DFT (PBEsol) gives the tetragonal (P42/nmc) phase of Hf₀.₅Zr₀.₅O₂ doped with Fe on 18.8% of cation sites, with 4.69% of the O sites vacant for charge compensation (zero pressure, one Hf₁₃Zr₁₃Fe₆O₆₁ SQS) (remark: the same calculation in r2SCAN+rVV10 missed its lab check; the tetragonal cell is distorted, and is tetragonal only on average) an energy above the polar orthorhombic phase (Pca2_1) of -22.3 meV per formula unit.
r2SCAN+rVV10 gives Si(100)-(2×1) surface with every dimer terminated by one H per atom, loaded with 3.4 HCl/nm² (simulation cell with a 1.18 nm² cross-section parallel to the surface) (remark: a rebuilt layer, which a real surface needn't reach) a mean Bader charge on the unmodified surface, lifted Si bonded to 3 added Cl of 0.68 e, a mean q_Bader(Si) after modification, lifted surface Si bonded to 3 added Cl atoms of 1.88 e, a ⟨d_Si–Si⟩ of intact back bonds prior to surface modification (lifted surface Si bearing 3 added Cl) of 2.408 angstrom and an average length of the intact Si–Si back bonds after surface modification, for a lifted surface Si bonded to 3 added Cl of 2.349 angstrom.
r2SCAN+rVV10 predicts that RuO4 adsorbed on a full inhibitor layer of pyrrole (bound by pyrrole → C4H4N* + ½ H2; 4.0 per nm²), less one molecule per cell, on clean Cu(111) (cell footprint 1.48 nm²) has a shortest O–Cu distance between the molecule and the surface (O in the molecule, Cu in the surface) of 1.95 angstrom, a height of the precursor's Ru relative to the undisturbed layer's topmost non-H atom of -1.7 angstrom and a Q_Bader(adsorbate) of -2.03 e.
r2SCAN+rVV10//rev-vdW-DF2 predicts that the reaction Ru(CH3C(CH2)CHC(CH2)CH2)(EtCp)* → Ru(EtCp)* + CH3C(CH2)CHC(CH2)CH2* on Ru(10-15) (remark: this method puts whole depositions too far uphill) has a reaction energy with each species adsorbed separately of -1.48 eV.
hybrid DFT (HSE06) predicts that O interstitial in a TaN(001)/amorphous SiO₂/TaN(001) stack with 4.0 additional O per nm² (distance to the outermost electrode plane 2.0 Å, interface 1, sheet density 8.0×10¹³ cm⁻²) (remark: one site in one model; includes a wider rearrangement of the stack; not checked against measurements) has a formation energy at the metal gate Fermi level, chemical potential from O₂ molecules of -3.37 eV.
transition-state theory with Eckart tunneling on ωB97M-V//ωB97X-D3(BJ) predicts that the gas-phase addition MoO2Br2 + BCl3 → MoO(BCl2O)Br2Cl (remark: not checked against measurements; may be far slower at low pressure) has a log10 per-collision reaction probability (HPL, 100 °C) of -7.6, a log10 per-collision reaction probability (HPL, 200 °C) of -7.3, a log10 per-collision reaction probability (HPL, 300 °C) of -7.0 and a log10 per-collision reaction probability (HPL, 400 °C) of -6.9.
TASK gives the H interstitial at the SiO₂/Si₀.₅Ge₀.₅(001) interface (Si₀.₅Ge₀.₅ strained to Si) (8.4 Å into Si₀.₅Ge₀.₅ from interface 1, bonded to 1 Ge + 1 Si at charge +1 and to 1 Si at charge -1) (remark: one site in one model; a metastable level in HSE06; the same calculation in HSE06 missed its lab check) a +1/0 trap level above the Si₀.₅Ge₀.₅ valence band edge of 0.34 eV.
HSE06-D3(BJ)//r2SCAN+rVV10 predicts that the reaction BuSH → SBu* + H* (by S-H scission; BuSH = butanethiol) on hydroxyl-covered hexagonal La₂O₃(0001) (OH coverage 10.0 nm⁻²) (cell footprint 1.20 nm²) (remark: not checked against measurements; the slab has a lower form; the surface has many forms, and lower ones may exist) has an energy change of reaction from isolated reactants to adsorbed products of -1.55 eV.